DFT results

crystal, space group, case, method, remark, result
W(cyclo-CCHCHCHCHCH)* → W* + cyclo-CCHCHCHCHCH* on W(110), -, -, r2SCAN+rVV10//rev-vdW-DF2, "this method puts whole depositions too far uphill; an adsorbate's ring lies on the surface, and has nearly left its metal", ΔrE for separately adsorbed species 0.50 eV
"Mg+Hf co-substituted AlN in the zinc blende structure (cation site fractions: Mg 25%, Hf 25%)", -, "zero pressure, one Al₂₄Mg₁₂Hf₁₂N₄₈ SQS", HSE06 on r2SCAN+rVV10 geometries, not checked against measurements, total energy difference with respect to the wurtzite phase 39.1 meV per formula unit
ordered Hf₀.₅Zr₀.₅O₂, Pc, "C substitutional on O neighboring a Sc substitutional on Hf, polar orthorhombic phase, Hf and Zr in alternate (001) planes, charge +2, at a 3-fold site of O, C1 symmetry, local vibrational mode: the highest of 2, mainly a stretch of O-C", HSE06 at r2SCAN's lattice, "its lab check passed, but had no case like this", harmonic vibrational wavenumber 1180 cm^-1
substitutional As at the Si site near the interface between SiO₂ and the polar faces of 4H-SiC, -, "2.5 Å into the amorphous SiO2 from interface 2, the C face, (000-1), of 4H-SiC against SiO2, at a site bonded to 1 C + 3 O", TASK, one site in one model; its depth differs with its charge; the same calculation in HSE06 missed its lab check, thermodynamic transition level ε(+1/0) relative to the 4H-SiC valence band maximum 1.22 eV
an O vacancy near the interface of amorphous HfO2 on monolayer WSe2, -, "2.5 Å into the amorphous HfO2 from interface 1, at a site bonded to 3 Hf", TASK, one site in one model; shallow levels aren't counted; the defect moves or rebonds away from this site; a lower structure may be missing, charge state of lowest formation energy for EF from Ev to Ec of monolayer WSe₂ 2 e
reaction ZrBr4(g) + 13/6 [AlI3]2(g) + 13/2 H2(g) → ZrAl3(s) + 4/3 AlBr3(g) + 13 HI(g), -, -, RPBE//rev-vdW-DF2, "this method missed its lab check, putting depositions too far uphill", reaction energy (electronic) 12.71 eV; Gibbs free energy of reaction at 200 °C and 1 bar partial pressure of each gas 8.95 eV; Gibbs free energy of reaction at 300 °C and 1 bar partial pressure of each gas 8.27 eV; Gibbs free energy of reaction at 400 °C and 1 bar partial pressure of each gas 7.60 eV
Cl dopant at the O site of amorphous In-Ga-O with cation ratio In:Ga = 1:2, -, -, DFT-HSE06, a learned potential made the glass; not checked against measurements, "standard deviation over sites of the Fermi level, counted upwards from the conduction band minimum, at which the ion takes two electrons and parts into a neutral O vacancy and a distant ion (charge +1) 0.38 eV"
ZnEt2 adsorbed on bare amorphous HfO2, -, "molecular adsorbate, areal density 0.84 nm⁻²", r2SCAN+rVV10, "not checked against measurements; one small patch, and a learned potential made the glass; at best metastable, as a reacted form is lower in r2SCAN+rVV10", "E_slab+ads − E_slab − E_ads,free -1.80 eV"
porous carbon-doped oxide (SiCOH) with a methyl-to-silicon ratio of 2:3 (Si₂₇C₁₈O₄₅H₅₄ supercell), -, "reaction Si-CH3 + HBr → Si-Br + CH4 of one molecule with one Si-CH3 bond, scission of one 1.84 Å bond chosen for its low-energy product, with 3 O and 1 C around the attacked silicon and 3 H and 1 Si around the leaving carbon, whose other bonds lie 110°, 111° and 111° from it", PBE0-D3(BJ) on r2SCAN+rVV10 geometries, the glass is a bond-switching model, calculated HOMO–LUMO gap at Γ of the initial molecule-free cell 7.77 eV; calculated supercell band gap at Γ with the unreacted molecule nearby 7.63 eV; calculated HOMO–LUMO gap of the transition-state cell at Γ 4.63 eV; calculated zone-centre energy gap of the cell at the product geometry 7.43 eV
RhSi, Pnma, "He trapped at a vacancy of Si, He next to 4 Rh", RPBE on rescaled r2SCAN geometries, not checked against measurements, "vacancy trapping energy of interstitial helium neglecting zero-point energy (positive when trapping is favorable) 2.26 eV; zero-point-corrected vacancy binding energy E_bind of interstitial He (ZPE from r2SCAN, positive when binding is favorable) 2.32 eV"
amorphous Ga-Zn oxide (Ga:Zn = 1:5), -, "Zn atom (bonded to 4 O at 1.90 to 2.07 Å) (the lower in coupling of 2 such), defect-free, quenched sample 3", HSE06 on r2SCAN geometries, such values missed their lab check; a learned potential made the glass, C_Q (e²qQ/h) of ⁶⁷Zn 22.4 MHz
gas-phase ion-pair formation e⁻ + Hf(NMe2)(OH)2 → Hf(OH)2⁻ + NMe2⁺ (rearranged) + e⁻, -, -, r2SCAN-D4//ωB97X-D3(BJ), not checked against measurements, thermochemical threshold at 0 K 9.63 eV
reaction of H₃PO₄ with VO(OH)₂–OVO(OH)₂ (model compound for V₂O₅) that cleaves the V–O linkage in aqueous solution, -, "explicit solvation by 3 further H2O, 1 mol dm⁻³ etchant, mechanism in which the metal first coordinates the new ligand", ωB97M-V/C-PCM//B3LYP-D4, "this method missed its lab check; in ωB97M-V/SMD it lies below a neighboring minimum, so is no barrier from that side; includes the metal's uptake of water; the metal may hold too few waters; forms with a further bridge, which can be much lower, were left out", "ΔG‡(TS1) vs. separated reactants (V–O formation, 25 °C) 32.4 kJ mol⁻¹"
the aqueous cleavage of the Zr-O bond of Zr(OH)3-OZr(OH)3 (a cluster model of ZrO2) by H2SO4, -, "3 further explicit waters, etchant at 1 mol/L, its parts already together, a path on which the metal first binds the new group", PBE0-D3(BJ)/SMD//B3LYP-D4, "this method missed its lab check; the metal has fewer neighbors than in many solids, so may react far more easily than its film; the metal may hold too few waters; ωB97M-V's barriers on metals are below measured ones; forms with a further bridge, which can be much lower, were left out", base-10 logarithm of the per-bond Eyring rate in s⁻¹ at 25 °C and a pre-associated etchant concentration of 1 mol L⁻¹ 4.9
amorphous SiO₂ on an amorphous InGaZnO₄ substrate (structural model 2), -, O atom (bonded to 2 Si at 1.63 to 1.64 Å with an angle of 126°; 2.7 Å from the defect's centre; 1.1 Å into the amorphous SiO2 from the interface) at an O vacancy with added N (charge -1; 1.7 Å into the amorphous SiO2 from the interface) in a stack, PBEsol ΔSCF on HSE06 geometries, atoms' shifts narrowly missed their lab check; one small model of the interface, "O 1s CLS vs. the same atom with the defect absent -0.55 eV; initial-state part of the defect-induced O 1s BE shift (same atom, with vs. without the defect) -0.56 eV; final-state (screening) contribution to the O 1s binding energy shift relative to the same atom in the defect-free structure 0.01 eV"
a parallel bilayer of HfS2 sliding from AbC AbC to AbC BcA stacking, -, "sites lettered from the bottom, anions in capitals", rev-vdW-DF2, not checked against measurements, maximum restoring shear stress for interlayer sliding away from AbC AbC stacking 482 MPa
NbC, Fm-3m, "Os diffusion by exchange with a vacancy, replacing carbon, with a carbon-site vacancy as its partner", DFT-r2SCAN, -, Bader charge of Os in the lowest-energy configuration -1.34 e; Os magnetic moment in the lowest-energy configuration 0 Bohr magnetons; ground-state relaxation volume 14.0 Å³; minimum Os-Nb distance in the ground state 2.43 Å
sapphire (Al₂O₃), -, "C substitutional on O neighboring a Si substitutional on Al, charge +2, spin 1/2, about C1 symmetry, nucleus: Al with 5 O at 1.84 to 1.98 Å and 1 C at 2.09 Å, 2.09 Å from the atom with the most spin", DFT-HSE06, the isotropic part lacks core polarization, aluminum-27 A-tensor principal value closest to zero 23.3 MHz; intermediate-magnitude principal value of the ²⁷Al hyperfine tensor 23.7 MHz; ²⁷Al principal hyperfine constant Aii (largest in magnitude) 42.1 MHz
CH₂CHO* dissociation to CH₂CO* + H* at the (111) surface of platinum, -, -, optB88-vdW//rev-vdW-DF2, not checked against measurements, ΔrE for separately adsorbed species -0.58 eV
reaction Hf(CH3O)(MeCp)2(CH3)(NH3)* → Hf(CH3O)(MeCp)2(NH3)* + CH3* on Hf/N-terminated HfN(100), -, -, optB88-vdW//rev-vdW-DF2, this method puts whole depositions too far uphill, ΔrE for separately adsorbed species 0.35 eV
luzonite Ga₀.₇₅Al₀.₂₅As, P-43m, "N interstitial, atomically ordered alloy", DD-RSH-CAM, -, minimum N–As interatomic distance in charge state +1 1.76 Å; minimum N–As interatomic distance in charge state 0 1.80 Å; minimum N–Al interatomic distance in charge state -1 1.82 Å
P-4m2 phase of InAlP₂ with beryllium substituted for 3.12% of its indium atoms (3.4×10²⁰ dopants per cm³), -, "ordered alloy phase, periodic dopants in the neutral charge state, undoped r2SCAN lattice vectors, spin-orbit effects omitted", DFT-r2SCAN, not checked against measurements, "energy of the conduction-band valley on the Γ→Z line at 0.21 of its length relative to the CB minimum, undoped host 0.133 eV; change in the conduction valley energy at 0.21 of the Γ→Z path relative to the band edge due to doping -0.008 eV; energy of the R conduction valley above the CBM, undoped host 0.264 eV; change on doping of the conduction-band valley energy at R relative to EC -0.009 eV"
RuTi, Pm-3m, "Pd migration by the vacancy mechanism, on Ti's site, paired with a vacancy of Ti", RPBE on r2SCAN geometries, not checked against measurements; may not be converged with the cell's size, solute–vacancy binding energy (positive = attractive) -0.32 eV
O/Cu(111) at a coverage of 9.1 atoms/nm², -, "recoil ejection of CuO from the surface, outward-normal kick to the whole CuO group incl. shared ligands, 6 Cu-Cu, 1 Cu-O and 2 O-Cu bonds to the surface, Cu 0.75 Å below the highest atom, 0.66 nm² cell, 0 K, single trajectory at 11.09 eV recoil", r2SCAN molecular dynamics, "may be off, as the trajectory didn't conserve energy well", potential energy gained by the system at time 10.03 fs 1.10 eV; potential energy gained by the system at time 21.1 fs 2.66 eV; potential energy gained by the system at time 32.97 fs 4.13 eV; potential energy gained by the system at time 48.4 fs 5.52 eV; potential energy gained by the system at time 63.94 fs 6.47 eV; potential energy gained by the system at time 81.58 fs 7.28 eV
ZnO, -, "Ag substitutional on Zn neighboring a Na substitutional on Zn, charge -1, spin 1/2, about Cs symmetry, nucleus: Na with 4 O at 2.17 to 2.25 Å, part of the defect, 2.96 Å from the atom with the most spin", DFT-HSE06, sensitive to the k-mesh, CQ(²³Na) 1.60 MHz; asymmetry parameter of the electric-field-gradient (EFG) tensor 0.59; net unpaired spin inside the atomic Voronoi polyhedron 0.003 electrons; local s-channel spin population (PAW-sphere projection) -0.001 electrons
"O at an interstitial site in low-density amorphous InGaZnO₄, ρ = 5.24 g cm⁻³", -, -, HISS, a learned potential made the glass; not checked against measurements; it may sooner change its charge at most sites; a lower hop is often missed, "standard deviation over sites of the lowest single-hop barrier (charge 0, the O-O bond passes to another pair of O) 0.30 eV"
AlN(10-10) slab with a single H adsorbed on every top-layer N and a single NH₂ on every top-layer Al, -, "band of the Al-N stretch of NH2 bonded to Al (mixed with the rock of NH2 bonded to Al; motion of the slab's own bonds; 5 modes per cell) at the reacting site after the step N-H* + MoO2Cl2 → N-MoO2Cl* + HCl, A_cell = 0.9 nm²", DFT-PBEsol, the product may have lower forms, intensity-weighted band centre (harmonic) 722 cm^-1
Ge-alloyed polar Pca2₁ Hf₀.₇₅Zr₀.₂₅O₂ with Ge on 6.25% of cation sites, -, "zero pressure, one Hf₂₃Zr₇Ge₂O₆₄ SQS", DFT-HSE06, not checked against measurements, calculated band gap Eg (counting any defect levels) 5.71 eV
"the aqueous conversion of [Cu(NO3)3]²⁻ (distorted trigonal planar, singlet, ligand bound by 3 O) to [Cu(NO3)3(H2O)]²⁻ (tetrahedral, singlet, ligand bound by 3 O)", -, "balanced by liquid water; ligand, in any protonation state: nitrate", PBE0-D3(BJ)/SMD//B3LYP-D4 with no outer waters, not checked against measurements, standard Gibbs energy change at 25 °C 5.0 kJ mol⁻¹
the reaction Ti(CH3)2Cp2* + H* → Ti(CH3)2(Cp)* + CpH* on N/Ti-terminated TiN(100), -, -, RPBE//rev-vdW-DF2, "only an estimate, as no saddle converged", "ETS − EIS, with the reactants adsorbed separately as the initial state 2.48 eV"
bixbyite Y₂O₃, -, "Fe substitutional on Y, charge -2, spin 3/2, on the Y site with 6 O at a mean 2.28 Å, about C1 symmetry, nucleus: Y with 6 O at 2.25 to 2.36 Å, 3.2 Å from the atom with the most spin, mean of 2 alike", DD-PBE0 on HSE06 geometries, -, net unpaired spin inside the atomic Voronoi polyhedron -0.070 electrons
"dissociation of adsorbed SiH₃N(CH₃)₂ into adsorbed SiH₂N(CH₃)₂ and H on the F-covered, Si-terminated NbSi₂(10-12) surface (16.3 F nm⁻²)", -, lateral cell area: 1.53 nm², rev-vdW-DF2, "this method missed its lab check on clean surfaces' barriers; the surface itself rearranges; it may split as it lands; the layer has a lower arrangement that the search missed; the layer rearranges into a higher form than its reference, and a lower one may exist; may include a further rebuilding of the surface", forward activation barrier from the adsorbed reactant 0.93 eV